Computed values

Q: What does r2SCAN+U give for orthorhombic PbCrO(BO3) (Pnma) (for T = 300 K)?
A: The lattice thermal conductivity (a) is 4.6 W/(m K), the lattice thermal conductivity (b) is 9.7 W/(m K) and the lattice thermal conductivity (c) is 6.7 W/(m K).